Computed values

[r2SCAN meta-GGA] N on O's site in amorphous In-Ga-Zn oxide (In:Ga:Zn = 1:4:1), at an O site originally bonded to Ga at 1.82 Å, Zn at 1.96 Å, In at 2.08 Å (remark: a learned potential made the glass; not checked against measurements, and a related check on crystals missed; a single hole may be bound too weakly; one site in one model): effective correlation energy U = 1.22 eV
[HSE06 hybrid DFT] interstitial oxygen in amorphous In₂O₃, at a site where it rests at charge 0 as a peroxide ion, with O bonded to In at 2.21 Å, In at 2.45 Å, In at 2.57 Å, and O bonded to In at 2.18 Å, In at 2.23 Å (remark: a learned potential made the glass; not checked against measurements, and a related check on crystals missed; a single hole may be bound too weakly; one site in one model; a lower form of another sort isn't counted): effective correlation energy U = -1.25 eV
[DD-PBE0] molecule of O₂ occupying an interstice of the amorphous InGaZnO₄ network, at a site beside a void where it rests at charge 0 as a triplet O2 molecule, with O bonded to no metal, and O bonded to no metal (remark: a learned potential made the glass; not checked against measurements, and a related check on crystals missed; one site in one model; includes a lasting rearrangement of the glass): effective correlation energy U = 0.00 eV
[HSE06 (relaxed in HSE06)] interstitial O in amorphous In-Ga oxide (In:Ga = 1:5), mean over sites (remark: a learned potential made the glass; not checked against measurements, and a related check on crystals missed): effective correlation energy U = -0.79 eV